## monoclinic MgSnAt<sub>4</sub> [C2/m], ultrathin sheet, 2-layer-thick film
HSE06+D3 results
cleavage energy: 0.14 J/m^2